| compound | case | method | remark | result |
|---|---|---|---|---|
| amorphous Si3N4, surface groups: 4.3 NH2/nm² + 4.3 NH/nm² | reaction N-H* + Hf(MeCp)2Me(OMe) → N-Hf(MeCp)2(OMe)* + CH4 (Hf(MeCp)2Me(OMe) = methoxo(methyl)bis(methylcyclopentadienyl)hafnium) at a full inhibitor layer of acetylacetone (enol) (bound by Hacac + NH2* → C5H7O2* + NH3; 3.4 per nm²), less one molecule per cell,, 1.16 nm² supercell, gas pressure 10 Pa | transition-state theory on HSE06-D3(BJ)//r2SCAN+rVV10 | not checked against measurements; an unconfirmed saddle; its edge-sharing tetrahedra may be unusually reactive; one patch of a glass that a learned potential made; the separated products may be too high; the slab has a lower form; with estimated vibrations | log₁₀ of the net reaction rate per surface site (s⁻¹) at 150 °C, side reactions ignored -22.4; log₁₀ of the net reaction rate per surface site (s⁻¹) at 250 °C, side reactions ignored -19.0; log₁₀ of the net reaction rate per surface site (s⁻¹) at 350 °C, side reactions ignored -16.7 |
| a-SiO2 with an OH site density of 4.1 sites/nm² | reaction O-H* + MoCl5 → O-MoCl4* + HCl at a full inhibitor layer of dichlorodimethylsilane (bound by SiMe2Cl2 + H* → SiC2H6Cl* + HCl; 2.8 per nm²), 1.45 nm² supercell, gas pressure 10 Pa | transition-state theory on r2SCAN+rVV10 | not checked against measurements; one patch of a glass that a learned potential made; the slab has a lower form; with estimated vibrations | log₁₀ of the net reaction rate per surface site (s⁻¹) at 250 °C, side reactions ignored -9.2; log₁₀ of the net reaction rate per surface site (s⁻¹) at 400 °C, side reactions ignored -7.6; log₁₀ of the net reaction rate per surface site (s⁻¹) at 550 °C, side reactions ignored -6.5 |
| bare Ru(0001) | reaction Hf(OiPr)4 → C12H27HfO4* + H* (by C-H scission; Hf(OiPr)4 = tetraisopropoxohafnium), 1.57 nm² cell, gas at 10 Pa | transition-state theory on optB88-vdW//r2SCAN+rVV10 | r2SCAN+rVV10 missed its lab check on sticking probabilities; assumes that the H is carried off; with estimated vibrations | log₁₀ of the net reaction rate per surface site (s⁻¹) at 150 °C, side reactions ignored 4.1; log₁₀ of the net reaction rate per surface site (s⁻¹) at 250 °C, side reactions ignored 4.1; log₁₀ of the net reaction rate per surface site (s⁻¹) at 350 °C, side reactions ignored 4.0; log₁₀ of the net reaction rate per surface site (s⁻¹) at 450 °C, side reactions ignored 4.0 |
| a-Al2O3 with an OH site density of 7.2 sites/nm² | reaction O-H* + GaMe3 → O-GaMe2* + CH4 (GaMe3 = trimethylgallium) at a full inhibitor layer of (dimethylamino)trimethylsilane (bound by SiMe3(NMe2) + H* → SiC3H9* + C2H7N; 2.7 per nm²), 1.11 nm² supercell, gas pressure 10 Pa | transition-state theory on r2SCAN+rVV10 | not checked against measurements; one patch of a glass that a learned potential made; the slab has a lower form; with estimated vibrations | log₁₀ of the net reaction rate per surface site (s⁻¹) at 150 °C, side reactions ignored -5.6; log₁₀ of the net reaction rate per surface site (s⁻¹) at 250 °C, side reactions ignored -4.9; log₁₀ of the net reaction rate per surface site (s⁻¹) at 350 °C, side reactions ignored -4.4 |
| clean tungsten (110) surface | reaction [C11H19O2]* + HfCp(NMe2)3 → NMe2* + [C11H19O2]Hf(C5H5)(NMe2)2* (HfCp(NMe2)3 = (cyclopentadienyl)tris(dimethylamido)hafnium) at a full inhibitor layer of 2,2,6,6-tetramethyl-3,5-heptanedione (enol) (bound by Hthd → C11H19O2* + ½ H2; 1.3 per nm²), 1.48 nm² supercell, gas pressure 10 Pa | transition-state theory on r2SCAN+rVV10 | not checked against measurements; from a constrained structure, not a true saddle; the final products' energy is unknown; with estimated vibrations | log₁₀ of the net reaction rate per surface site (s⁻¹) at 150 °C, side reactions ignored -69.5; log₁₀ of the net reaction rate per surface site (s⁻¹) at 250 °C, side reactions ignored -57.6; log₁₀ of the net reaction rate per surface site (s⁻¹) at 350 °C, side reactions ignored -49.5 |